First-principles data

crystal & case & theory & remark & result \\
\hline
gaseous Ir(PMe3) & name: (trimethylphosphine)iridium & G0W0@ωB97X-D3(BJ)//ωB97X-D3(BJ) & not checked against measurements & ionization energy of occupied level 1, counted from the highest, degenerate levels grouped 6.5 eV; ionization energy of occupied level 2, counted from the highest, degenerate levels grouped 6.9 eV; ionization energy of occupied level 3, counted from the highest, degenerate levels grouped 7.3 eV; ionization energy of occupied level 4, counted from the highest, degenerate levels grouped 7.3 eV; ionization energy of occupied level 5, counted from the highest, degenerate levels grouped 7.9 eV; ionization energy of occupied level 6, counted from the highest, degenerate levels grouped 11.2 eV \\
gaseous MoCp2(OH) & name: bis(cyclopentadienyl)(hydroxo)molybdenum & G0W0@ωB97X-D3(BJ)//ωB97X-D3(BJ) & not checked against measurements & ionization energy of occupied level 1, counted from the highest, degenerate levels grouped 5.7 eV; ionization energy of occupied level 2, counted from the highest, degenerate levels grouped 5.9 eV; ionization energy of occupied level 3, counted from the highest, degenerate levels grouped 6.3 eV; ionization energy of occupied level 4, counted from the highest, degenerate levels grouped 8.9 eV; ionization energy of occupied level 5, counted from the highest, degenerate levels grouped 9.1 eV; ionization energy of occupied level 6, counted from the highest, degenerate levels grouped 9.5 eV \\
gaseous FeCpCl(CO) & name: carbonylchloro(cyclopentadienyl)iron & G0W0@ωB97X-D3(BJ)//ωB97X-D3(BJ) & not checked against measurements; a ground state's spin is unsure & ionization energy of occupied level 1, counted from the highest, degenerate levels grouped 8.2 eV; ionization energy of occupied level 2, counted from the highest, degenerate levels grouped 8.3 eV; ionization energy of occupied level 3, counted from the highest, degenerate levels grouped 8.7 eV; ionization energy of occupied level 4, counted from the highest, degenerate levels grouped 9.2 eV; ionization energy of occupied level 5, counted from the highest, degenerate levels grouped 9.9 eV; ionization energy of occupied level 6, counted from the highest, degenerate levels grouped 9.9 eV \\
gaseous Ru(CO)3 & name: tricarbonylruthenium & G0W0@ωB97X-D3(BJ)//ωB97X-D3(BJ) & not checked against measurements & ionization energy of occupied level 1, counted from the highest, degenerate levels grouped 7.8 eV; ionization energy of occupied level 2, counted from the highest, degenerate levels grouped 8.5 eV; ionization energy of occupied level 3, counted from the highest, degenerate levels grouped 9.0 eV; ionization energy of occupied level 4, counted from the highest, degenerate levels grouped 10.1 eV; ionization energy of occupied level 5, counted from the highest, degenerate levels grouped 14.4 eV; ionization energy of occupied level 6, counted from the highest, degenerate levels grouped 15.5 eV \\
gaseous GeMe3(NHtBu) & name: (tert-butylamino)trimethylgermane & G0W0@ωB97X-D3(BJ)//ωB97X-D3(BJ) & - & ionization energy of occupied level 1, counted from the highest, degenerate levels grouped 8.4 eV; ionization energy of occupied level 2, counted from the highest, degenerate levels grouped 10.5 eV; ionization energy of occupied level 3, counted from the highest, degenerate levels grouped 11.1 eV; ionization energy of occupied level 4, counted from the highest, degenerate levels grouped 12.0 eV; ionization energy of occupied level 5, counted from the highest, degenerate levels grouped 13.0 eV; ionization energy of occupied level 6, counted from the highest, degenerate levels grouped 13.1 eV \\
gaseous Mo(CO)3(PF3) & name: tricarbonyl(trifluorophosphine)molybdenum & G0W0@ωB97X-D3(BJ)//ωB97X-D3(BJ) & not checked against measurements & ionization energy of occupied level 1, counted from the highest, degenerate levels grouped 8.3 eV; ionization energy of occupied level 2, counted from the highest, degenerate levels grouped 8.5 eV; ionization energy of occupied level 3, counted from the highest, degenerate levels grouped 12.4 eV; ionization energy of occupied level 4, counted from the highest, degenerate levels grouped 14.5 eV; ionization energy of occupied level 5, counted from the highest, degenerate levels grouped 15.1 eV; ionization energy of occupied level 6, counted from the highest, degenerate levels grouped 15.5 eV \\
gaseous CH3CHF2 & name: 1,1-difluoroethane & G0W0@ωB97X-D3(BJ)//ωB97X-D3(BJ) & - & ionization energy of occupied level 1, counted from the highest, degenerate levels grouped 12.9 eV; ionization energy of occupied level 2, counted from the highest, degenerate levels grouped 14.5 eV; ionization energy of occupied level 3, counted from the highest, degenerate levels grouped 14.5 eV; ionization energy of occupied level 4, counted from the highest, degenerate levels grouped 15.1 eV; ionization energy of occupied level 5, counted from the highest, degenerate levels grouped 15.3 eV; ionization energy of occupied level 6, counted from the highest, degenerate levels grouped 15.8 eV \\
gaseous NiF(acac) & name: (acetylacetonato)fluoronickel & G0W0@ωB97X-D3(BJ)//ωB97X-D3(BJ) & not checked against measurements & ionization energy of occupied level 1, counted from the highest, degenerate levels grouped 9.4 eV; ionization energy of occupied level 2, counted from the highest, degenerate levels grouped 10.0 eV; ionization energy of occupied level 3, counted from the highest, degenerate levels grouped 10.7 eV; ionization energy of occupied level 4, counted from the highest, degenerate levels grouped 10.8 eV; ionization energy of occupied level 5, counted from the highest, degenerate levels grouped 11.1 eV; ionization energy of occupied level 6, counted from the highest, degenerate levels grouped 11.2 eV \\
gaseous SnBrI & name: bromoiodotin & G0W0@ωB97X-D3(BJ)//ωB97X-D3(BJ) & - & ionization energy of occupied level 1, counted from the highest, degenerate levels grouped 9.3 eV \\
gaseous HfO(OH) & name: hydroxooxohafnium & G0W0@ωB97X-D3(BJ)//ωB97X-D3(BJ) & not checked against measurements & ionization energy of occupied level 1, counted from the highest, degenerate levels grouped 7.5 eV; ionization energy of occupied level 2, counted from the highest, degenerate levels grouped 10.8 eV; ionization energy of occupied level 3, counted from the highest, degenerate levels grouped 10.9 eV; ionization energy of occupied level 4, counted from the highest, degenerate levels grouped 12.4 eV; ionization energy of occupied level 5, counted from the highest, degenerate levels grouped 12.6 eV; ionization energy of occupied level 6, counted from the highest, degenerate levels grouped 16.9 eV \\
gaseous TiCl3(NH3) & name: amminetrichlorotitanium & G0W0@ωB97X-D3(BJ)//ωB97X-D3(BJ) & not checked against measurements & ionization energy of occupied level 1, counted from the highest, degenerate levels grouped 8.1 eV; ionization energy of occupied level 2, counted from the highest, degenerate levels grouped 11.1 eV; ionization energy of occupied level 3, counted from the highest, degenerate levels grouped 11.5 eV; ionization energy of occupied level 4, counted from the highest, degenerate levels grouped 11.7 eV; ionization energy of occupied level 5, counted from the highest, degenerate levels grouped 11.7 eV; ionization energy of occupied level 6, counted from the highest, degenerate levels grouped 11.9 eV \\
gaseous HfCp(OMe)2 & name: (cyclopentadienyl)dimethoxohafnium & G0W0@ωB97X-D3(BJ)//ωB97X-D3(BJ) & not checked against measurements & ionization energy of occupied level 1, counted from the highest, degenerate levels grouped 5.7 eV; ionization energy of occupied level 2, counted from the highest, degenerate levels grouped 8.9 eV; ionization energy of occupied level 3, counted from the highest, degenerate levels grouped 9.1 eV; ionization energy of occupied level 4, counted from the highest, degenerate levels grouped 10.2 eV; ionization energy of occupied level 5, counted from the highest, degenerate levels grouped 10.5 eV; ionization energy of occupied level 6, counted from the highest, degenerate levels grouped 10.8 eV \\